DFT results

| compound | space group | case | functional | remark | result |
|---|---|---|---|---|---|
| Pd6Zn2B | Fm-3m | (111) surface, 18.3 Å film | BEEF-vdW | - | theoretical bandgap energy 0.00 eV |
| tetragonal Ta2VSi2 | P4/mbm, no. 127 | - | mBEEF | - | mean atomic volume 14.5 Å3/atom |
| FePt2Au | R-3m | (11-20) surface, 6.9 Å film | r2SCAN+rVV10 | - | magnetic moment 1.04 μB/atom |
| inverse spinel Ga2CuO4 | Imma, no. 74 | - | LDA+U | - | maximum spin magnetic moment on a single atom 0.718 μ_B |
| Nb3Te4 | P63/m | I substituting for Te (6-fold site), 1 in 16 | HSE06 | - | DOS within ~0.4 eV of EF 0.283 states/eV per atom |
| stannite-type ZnCu2GeSe4 | - | substitutional iron impurity at the zinc site, sublattice concentration 1/4 | PBEsol | doubtful: the moment doesn't fit the electron count, so bands are partly filled on this k-mesh | net magnetic moment of the simulation cell (spin only) 3.849 μ_B; maximum spin magnetic moment on a single atom 2.910 μ_B |
| Pd9CuBi2 | P4/mmm | Pb substituting for Bi, 1 in 4 | PBEsol | - | DOS within ~0.4 eV of EF 0.729 states/eV per atom |
| tetragonal AlAg7 | P4/mmm, no. 123 | neutral missing aluminum atom, supercell size: 32 atoms | r2SCAN | - | average outward displacement of the defect's nearest neighbors -0.006 Å; maximum atomic displacement in the host lattice 0.025 Å |
| monoclinic WP2 (010) surface | C2/m, no. 12 | film 6.3 angstroms in thickness | r2SCAN | - | surface energy γ 1.90 J/m^2 |
| rhombohedral CdK2Rb2P2 (11-20) surface | R-3m, no. 166 | film 8.7 angstroms in thickness | PBEsol | - | surface energy γ 0.28 J/m^2 |
| tetragonal AlZnSc2 (110) surface | P4/mmm, no. 123 | film 4.7 angstroms in thickness | r2SCAN | - | average nearest-neighbor distance 2.870 Å; vertical distance between the film's topmost and bottommost nuclei 2.828 Å; smallest interatomic separation 2.859 Å |
| monoclinic GaAl3S4Se2 | Cm, no. 8 | - | r2SCAN | - | mean atomic volume 24.6 Å3/atom |
| monoclinic SnHf2GeO8 | Pm, no. 6 | substitutional chlorine impurity at the oxygen site (site 5 of 8), sublattice concentration 1/16 | HSE06 | doubtful: it includes the strain energy of another functional's geometry | substitution energy 4.93 eV |
| Fe3Al2B2 | Cmmm | (100) surface, 4.3 Å film | HSE12 | - | theoretical bandgap energy 0.00 eV |
| tetragonal CrMo3 | P4/mmm, no. 123 | - | vdW-DF3-opt2 | - | average vF 4.172 10⁵ m/s |
| rhombohedral Sc2S3 (10-10) surface | R-3c, no. 167 | film 5.5 angstroms in thickness | HISS | - | E_vac − E_VBM 7.81 eV |
| SrCuZn2Ga | Imm2 | - | PBEsol | - | DOS within ~0.2 eV of EF 0.511 states/eV per atom; Hill shear modulus 27.33 GPa; VRH Young's modulus 71.72 GPa; νH 0.312; isotropic aggregate VP 4.027 km/s; S-wave velocity of the polycrystalline material 2.105 km/s |
| Th3P4-type U3Sb4 | - | substitutional tantalum impurity at the uranium site, sublattice concentration 1/12 | LDA | doubtful: the moment doesn't fit the electron count, so bands are partly filled on this k-mesh | net magnetic moment of the simulation cell (spin only) 22.5 μ_B; maximum spin magnetic moment on a single atom 1.889 μ_B |
| M-type TaGdO4 (110) surface | C2/c, no. 15 | film 9.6 angstroms in thickness | MACE-MPA-0 (machine-learned potential) | - | surface energy γ 1.13 J/m^2 |
| Nb3W4 | R-3m | (10-11) surface, 7.7 Å film | PET-MAD-S 1.6 (machine-learned potential) | - | surface energy γ 3.48 J/m^2 |
| tetragonal Al5IrTi | P4/mmm, no. 123 | neutral titanium antisite on the aluminum site (11-fold site), supercell size: 28 atoms | BLYP | - | DOS within ~0.4 eV of EF 0.456 states/eV per atom |
| trigonal TaHf2S4Se2 | P-3m1, no. 164 | substitutional tellurium impurity at the sulfur site (site 1 of 2), dopant: Te, 6.25% | MS1 | doubtful: the k-mesh, or the interpolation on it, may be too coarse | DOS within ~0.4 eV of EF 0.254 states/eV per atom |
| tetragonal PbCa4Te5 | I4/mmm, no. 139 | - | PET-MAD-S 1.6 (machine-learned potential) | - | mean atomic volume 33.1 Å3/atom |
| orthorhombic ZnHgS2 (010) surface | Pna21, no. 33 | film 7.9 angstroms in thickness | HISS | - | theoretical bandgap energy 3.03 eV |
| cubic MoSrF6 (110) surface | Fm-3m, no. 225 | film 9.2 angstroms in thickness | r2SCAN | - | magnetic moment 0.25 μB/atom |
| monoclinic Sn3GeSi12 | Cm, no. 8 | - | PBEsol | doubtful: the average over energy may be far from the value at the Fermi level itself, and can even change the other way | DOS within ~0.4 eV of EF 0.144 states/eV per atom |
| orthorhombic RuSr2KO5 (010) surface | Immm, no. 71 | film 12.2 angstroms in thickness | HSE06 | not the ground state | maximum spin magnetic moment on a single atom 1.782 μ_B |
| monoclinic TiZr2HfS8 | Pm, no. 6 | - | r2SCAN+D3(BJ) | - | theoretical bandgap energy 0.77 eV |
| monoclinic Zr3Hf2S7Se3 | Cm, no. 8 | nanosheet, 1L | r2SCAN+D3(BJ) | doubtful | electron band mass 0.50 m_e |
| orthorhombic InCdSr4Si2 | Pmm2, no. 25 | - | PBEsol | - | mean atomic volume 30.8 Å3/atom |
| tetragonal MoNb4Ta4 | I4/mmm, no. 139 | - | r2SCAN+SOC | doubtful: it includes the strain energy of another functional's geometry | heat of formation -0.05 eV atom⁻¹ |
| monoclinic Cu4Ru5NiIr2 | Cm, no. 8 | - | HSE06 | - | heat of formation 0.20 eV atom⁻¹ |